{"compound": "Sn₃In₅Au₂Cu₂", "space_group": "Fmm2", "method": "r2SCAN", "density of states N(E) averaged over approximately E_F ± 0.4 eV [states/eV per atom]": 0.316, "mixing enthalpy with respect to I4̄2m Au₄In₅Sn₃ and I4̄2m Cu₄In₅Sn₃ [meV/atom]": 6.383}